DFT results

orthorhombic FeGeSc (Pnma) | DFT-r2SCAN | electrons per atom (filled shells, Sc 3d) 1.9 | band centre from the Fermi level (filled shells, Sc 3d) -1.91 eV | electrons per atom (filled shells, Fe 3d) 6.7 | band centre from the Fermi level (filled shells, Fe 3d) -2.62 eV | electrons per atom (filled shells, Ge 4s) 1.4 | band centre from the Fermi level (filled shells, Ge 4s) -9.10 eV
orthorhombic CH4N4O2 (Fdd2) | r2SCAN+rVV10 shifted to the HSE06 gap | refractive index at long wavelengths 1.77 | electronic permittivity 3.14 | refractive index at 589 nm 1.82 | birefringence at long wavelengths 0.372 | birefringence at 589 nm 0.424 | Abbe number 23
orthorhombic CuRbTe3Th (Cmcm) | DFT-HSE06 | theoretical band gap 1.69 eV
tetragonal Mg2PoS (I-42d) | r2SCAN+rVV10 | hole mass (in the ab plane) 5.0 m_e | hole mass (along c) 2.3 m_e
monoclinic CaNb2O11P2 (C2/c) | DFT-r2SCAN | hole mass (at 42° from a) 3.0 m_e | hole mass (at 42° from the normal to the ab plane) 6.0 m_e | hole mass (along b) 11 m_e
Cs2CoBr4 (P21/m) | DFT-HSE06 | theoretical band gap 4.24 eV
orthorhombic Cr2Ni5Rh (Immm) | DFT-r2SCAN | colour CIELAB (L*) 84 | colour CIELAB (a*) -1 | colour CIELAB (b*) 3 | colour CIELAB (C*) 4
monoclinic S8Sc4Y3 (C2/m) | DFT-r2SCAN | mean Bader charge (Y) 1.83 e | mean Bader charge (Sc) 1.70 e | mean Bader charge (S) -1.53 e
monoclinic Ca2Ga9Ir3 (C2/c) | DFT-r2SCAN | mean Bader basin volume (Ca) 12.9 Å³ | mean Bader basin volume (Ir) 23.3 Å³ | mean Bader basin volume (Ga) 15.5 Å³
orthorhombic MoRu3 (Pmm2) | DFT-r2SCAN | mean Bader charge (Mo) 0.71 e | mean Bader charge (Ru) -0.24 e
rhombohedral Al4Ir2LaRu (R-3m) | DFT-r2SCAN (remark: metallic, and in good metals electrons carry most of the heat) | bulk over shear modulus 1.84 | longitudinal sound speed 5.08 km/s | transverse sound speed 2.85 km/s | mean sound speed 3.17 km/s | Debye temperature 365 K | minimum lattice thermal conductivity 0.89 W/(m K)
Cs2SnI6 (Fm-3m) | r2SCAN+rVV10 | energy above hull 0.0 meV/atom | cohesive energy 2.61 eV/atom | density 4.86 g/cm³ | formation energy with spin-orbit coupling -1.075 eV/atom
BaMnIrP2 (I-4m2) | DFT-r2SCAN | mean field temperature 629 K | Curie Weiss temperature -847 K
trigonal O6RaTeTi (P-31c) | r2SCAN shifted to the HSE06 gap | refractive index at long wavelengths 1.90 | electronic permittivity 3.60 | refractive index at 589 nm 1.94 | birefringence at long wavelengths 0.071 | birefringence at 589 nm 0.081 | Abbe number 31
Zr(SeO3)2 (P21/c) | DFT-r2SCAN | distance to the next valence band 0.03 eV
TlSc(SeO4)2 (C2/m) | r2SCAN shifted to the HSE06 gap | refractive index at 589 nm (along b) 1.77 | refractive index at 589 nm (nearly perpendicular to the bc plane) 1.78 | refractive index at 589 nm (at 4° from c) 1.81
KRh(SO4)2 (C2/m) | r2SCAN + spin-orbit coupling | valence spin splitting 0.00 meV | valence spin splitting coefficient α 0.00 eV Å | conduction spin splitting 0.00 meV | conduction spin splitting coefficient α 0.00 eV Å
tetragonal F7Pd2Rb3 (I4/mmm) | DFT-r2SCAN | hole mass (in the ab plane) 1.9 m_e
Rb2TlLaCl6 (P21/c) | r2SCAN+rVV10 | formation energy -2.28 eV per atom
BaMg2Au2Sn2 (R-3m) | DFT-r2SCAN | electrons per atom (filled shells, Ba 5p) 6.0 | band centre from the Fermi level (filled shells, Ba 5p) -14.15 eV | electrons per atom (filled shells, Au 5d) 9.7 | band centre from the Fermi level (filled shells, Au 5d) -5.02 eV | electrons per atom (filled shells, Sn 5s) 1.7 | band centre from the Fermi level (filled shells, Sn 5s) -7.53 eV
triclinic Ag3F12Sb (P-1) | DFT-r2SCAN | elastic constant (C24) 4.3 GPa | elastic constant (C25) -2.9 GPa | elastic constant (C26) -4.3 GPa | elastic constant (C34) 10.5 GPa | elastic constant (C35) 10.8 GPa | elastic constant (C36) 1.8 GPa
cubic B6Fe21Ti2 (Fm-3m) | DFT-r2SCAN | mean Bader charge (Ti) 1.34 e | mean Bader charge (Fe) 0.14 e | mean Bader charge (B) -0.93 e
rhombohedral NiPtTe2 (R3m) | r2SCAN+rVV10 | unscreened plasma energy of free electrons 5.65 eV | least unscreened plasma energy over polarisations 4.46 eV | lowest plasmon 18.30 eV | plasmonic quality −ε1/ε2 at 633 nm 0.64 | sunlight absorbed by an opaque piece 37 % | daylight through a 10 nm film 32 %
Rb2LaPuTe4 (P2/m) | r2SCAN+rVV10 | nearest neighbours (Pu–Te) 3.17 Å | nearest neighbours (La–Te) 3.23 Å | nearest neighbours (Rb–Te) 3.62 Å